{"formula": "Ge-I", "case": "substitutional N neighboring a F interstitial defect", "xc": "HSE06", "remark": "shallow levels aren't counted", "only stable charge [e]": 0}
{"formula": "c-Si", "case": "substitutional Ge", "xc": "HSE06", "remark": "shallow levels aren't counted", "only stable charge [e]": 0}
{"formula": "zinc-blende GaAs", "sg": "F-43m", "case": "Be incorporated on the Ga sublattice neighboring S incorporated on the As sublattice", "xc": "HSE06", "remark": "shallow levels aren't counted", "only stable charge [e]": 0}
{"formula": "alpha-GaN", "case": "Al incorporated on the Ga sublattice neighboring O incorporated on the N sublattice", "xc": "HSE06", "remark": "shallow levels aren't counted", "only stable charge [e]": 1}
{"formula": "zinc-blende SiGe", "sg": "F-43m", "case": "Ga on Si's site next to Sb on Si's site, an ordered alloy", "xc": "HSE06", "remark": "shallow levels aren't counted", "only stable charge [e]": 0}
{"formula": "wurtzite ZnO", "sg": "P63mc", "case": "Na on Zn's site next to interstitial Li", "xc": "HSE06", "remark": "shallow levels aren't counted", "only stable charge [e]": 0}
{"formula": "rutile GeO2", "sg": "P42/mnm", "case": "Sb on Ge's site", "xc": "HSE06", "remark": "shallow levels aren't counted", "only stable charge [e]": 1}
{"formula": "InGaZnO4", "sg": "P2/m", "case": "antisite Ga on the Zn sublattice neighboring a H interstitial defect, ordered alloy", "xc": "HSE06", "remark": "shallow levels aren't counted", "only stable charge [e]": 2}